{"formula": "SrTeSe₂", "sg": "No. 6", "case": "substitutional N impurity at the Se site, multiplicity 2, Wyckoff letter c, fractional position -0.01, 0.25, 0.65", "xc": "r²SCAN+rVV10 with HSE06 band edges", "transition level above valence band (0/-1) [eV]": 0.01, "transition level below conduction band (0/-1) [eV]": 0.93}
{"formula": "Ti₂MnO₄ (110) surface", "sg": "No. 88", "case": "top layer half a plane of Mn, then O, from the bulk band edges", "xc": "r²SCAN+U", "ionization potential [eV]": 3.9}
{"formula": "Cd2TeSe", "sg": "I-42d", "case": "F on Te's site", "xc": "DD-RSH-CAM", "transition level above valence band (+1/-1) [eV]": 1.74, "transition level below conduction band (+1/-1) [eV]": 0.14}
{"formula": "CuLaOSe (001) surface", "sg": "No. 129", "case": "top layer half a plane of Cu, then Se, from the bulk band edges", "xc": "DFT-r2SCAN", "ionization potential [eV]": 5.1}
{"formula": "HfAgKTe₂Se", "sg": "No. 11", "case": "substitutional Nb impurity at the Hf site", "xc": "r²SCAN+rVV10 with HSE06 band edges", "transition level above valence band (0/-1) [eV]": 0.54, "transition level below conduction band (0/-1) [eV]": 0.08}
{"formula": "TaScO₄", "sg": "No. 30", "case": "substitutional F impurity at the O site, multiplicity 4, Wyckoff letter c, fractional position 0.19, 0.21, 0.29", "xc": "r²SCAN with HSE06 band edges", "remark": "further charges may be stable", "transition level above valence band (+1/0) [eV]": 4.69, "transition level below conduction band (+1/0) [eV]": 0.55}
{"formula": "PtP2O6", "sg": "Pmna", "case": "S on O's site, site 8i at 0.11 0.26 0.83", "xc": "r²SCAN with HSE06 band edges", "transition level above valence band (+1/0) [eV]": 0.51, "transition level below conduction band (+1/0) [eV]": 3.88}
{"formula": "Bi₃TeSe₆", "sg": "No. 11", "xc": "r²SCAN+rVV10", "nearest neighbours (Te–Se) [Å]": 2.56, "nearest neighbours (Bi–Se) [Å]": 2.72}
{"formula": "SnS2", "sg": "R-3m", "case": "Ga on Sn's site, site 6c at 0 0 0.44", "xc": "r²SCAN+rVV10 with HSE06 band edges", "emission width at 300 K (electron capture at charge 0) [eV]": 0.40}
{"formula": "Cu₂O", "sg": "No. 224", "case": "Cl-vacancy pair (Cl_O–V_O)", "xc": "DFT-r2SCAN", "binding energy (positive if they attract) (Cl_O(+1) + v_O(0) → Cl_O–v_O(+1)) [eV]": 0.69, "binding energy (positive if they attract) (Cl_O(0) + v_O(0) → Cl_O–v_O(0)) [eV]": 0.35}
{"formula": "AlPt₂Sr (0001) surface", "sg": "No. 166", "case": "top layer half a plane of Al, then Sr", "xc": "DFT-r2SCAN", "work function [eV]": 2.4}
{"formula": "TmPtSb", "sg": "F-43m", "case": "Tm vacancy, in the growth that favours it most", "xc": "r²SCAN with HSE06 band edges", "formation energy with Fermi level in mid gap [eV]": 1.14}
{"formula": "La₃Si₃Cl₂ (100) surface", "sg": "No. 12", "case": "top layer Cl, then Cl", "xc": "r²SCAN+rVV10", "work function [eV]": 3.9}
{"formula": "C", "sg": "No. 227", "case": "substitutional Se, at the allowed chemical potentials that minimize its formation energy", "xc": "r²SCAN with HSE06 band edges", "formation energy with Fermi level in mid gap [eV]": 13.30}
{"formula": "Au₃PdLa₄ (001) surface", "sg": "No. 25", "case": "top layer La, then Au and Au", "xc": "DFT-r2SCAN", "work function [eV]": 2.7}
{"formula": "wurtzite AlN", "sg": "No. 186", "case": "C-Ga pair (C_N–Ga_Al)", "xc": "DFT-r2SCAN", "metastable transition level above valence band (+4/+3) [eV]": -0.15, "metastable transition level above valence band (+3/+2) [eV]": -0.36}
{"formula": "half-Heusler HfCoSb", "sg": "F-43m", "case": "N on Sb's site, in the growth that favours it most", "xc": "r²SCAN with HSE06 band edges", "remark": "further charges may be stable", "formation energy with Fermi level at valence band top (charge -3) [eV]": 8.72, "formation energy with Fermi level at valence band top (charge -4) [eV]": 9.83}
{"formula": "InAs₀.₃₇₈Sb₀.₆₂₂", "sg": "No. 216", "case": "random mixed crystal", "xc": "DFT-HSE06", "theoretical band gap with spin-orbit coupling [eV]": 0.05, "theoretical gap bowing [eV]": 0.65}
{"formula": "GeSb₄S₇", "sg": "No. 11", "case": "substitutional Ho impurity at the Sb site, at (0.85, 0.25, 0.45) on a 2e lattice site", "xc": "r²SCAN+rVV10 with HSE06 band edges", "remark": "further charges may be stable", "emission width at 300 K (hole capture at charge -2) [eV]": 0.35}
{"formula": "m-HfO₂", "case": "substitutional Mg impurity at the Hf site", "xc": "DFT-HSE06", "remark": "the host may rearrange around Mg_Hf(+2)", "net spin moment (charge +2) [μB]": 2}
{"formula": "PdCa₂O₄", "sg": "No. 55", "case": "Ca antisite on the Pd site", "xc": "DFT-HSE06", "remark": "further charges may be stable", "transition level above valence band (-1/-2) [eV]": 0.82, "transition level below conduction band (-1/-2) [eV]": 1.62}
{"formula": "monoclinic ZrO₂", "case": "substitutional W impurity at the Zr site", "xc": "PBE0", "transition level above valence band (+2/+1) [eV]": 3.30, "transition level above valence band (+1/0) [eV]": 3.88, "transition level above valence band (0/-1) [eV]": 5.19}
{"formula": "Ba3Fe2WO9", "sg": "P63mc", "case": "(10-10) surface, ending in BaO (out of Ba2FeWO2) over 2 O, BaFeWO (out of Ba2FeWO2) and 4 O", "xc": "r²SCAN+U", "filled surface states above valence top [eV]": 0.29, "tensile surface stress averaged over directions [N/m]": 1.0}
{"formula": "VZn₂BiO₆ (010) surface", "sg": "No. 2", "case": "top layer O, then ZnO", "xc": "DFT-r2SCAN", "outer atoms move out from slab middle (O) [Å]": -0.13}